First-principles data

NiAs-type PtBi (P63/mmc), (11-20) surface, 4.4 Å film | DFT-PBE | E_vac − EF: 3.47 eV
ZrWN₂(112̄0) surface (No. 187), d_slab = 7.3 Å | DFT (r2SCAN) | E_vac − EF: 2.77 eV
tetragonal Zr₂Fe(101) surface, d_slab = 6.3 Å | DFT-PBEsol | E_vac − EF: 3.85 eV
anti-CdI2-type Ti₂O(101̄0) surface (No. 164), d_slab = 15.5 Å | DFT (LDA) | E_vac − EF: 3.38 eV
hcp Ir(112̄0) surface, d_slab = 8.3 Å | DFT (LDA) | E_vac − EF: 5.41 eV; vs observed: Ir (fcc, Fm-3m): work function 5.27 eV (298 K)
SnSiS2Te2, sheet | DFT-PBE (remark: doubtful) | E_vac − EF: 4.64 eV
silver subfluoride (Ag2F) (P-3m1), (11-20) surface, 7.4 Å film | revPBE+D3(BJ) | E_vac − EF: 4.18 eV
CoPtNi (I4mm), (110) surface, 3.7 Å film | DFT (r2SCAN) | E_vac − EF: 5.12 eV